1. amorphous In-Ga-Zn oxide (In:Ga:Zn = 3:1:1), O atom (neighbours Ga at 1.87 Å (which has 4 O), Zn at 1.99 Å (4 O), In at 2.14 Å (6 O), In at 2.54 Å (6 O)), defect-free, quenched sample 3, 1 eV broadening, energy scale calibrated to ZnO's measured peak: LAK with a full core hole on r2SCAN geometries (remark: such values missed their lab check; a learned potential made the glass) O K-edge XANES onset energy at σ = 0.25 Mb 532.12 eV, spectral centroid Ec of the oxygen K-edge absorption in the range 528 to 548 eV 538.60 eV, O K-edge XAS peak position (1st of 4 peaks) 533.9 eV, O K-edge XAS peak position (peak 2 of 4) 536.7 eV, energy of the 3rd of 4 peaks in the O K-edge XAS spectrum 538.6 eV, O K-edge NEXAFS peak position (4th of 4) 542.4 eV
2. amorphous In-Zn oxide (In:Zn = 1:1), O atom (neighbours Zn at 2.02 Å (which has 3 O), Zn at 2.03 Å (5 O), In at 2.06 Å (5 O), In at 2.15 Å (5 O); 2.67 Å from the defect) at an O vacancy (charge 0; the missing O was bonded to 3 In and 1 Zn; nearest metals Zn at 1.8 Å, In at 2.0 Å, In at 2.5 Å, In at 2.7 Å and Zn at 2.8 Å), 1 eV broadening, energy scale calibrated to ZnO's measured peak: LAK with a full core hole on r2SCAN geometries (remark: such values missed their lab check; a learned potential made the glass) O K-edge XANES onset energy at σ = 0.25 Mb 531.58 eV, spectral centroid Ec of the oxygen K-edge absorption in the range 528 to 548 eV 538.59 eV, O K-edge XAS peak position (1st of 4 peaks) 533.3 eV, O K-edge XAS peak position (peak 2 of 4) 535.2 eV, energy of the 3rd of 4 peaks in the O K-edge XAS spectrum 538.4 eV, O K-edge NEXAFS peak position (4th of 4) 543.6 eV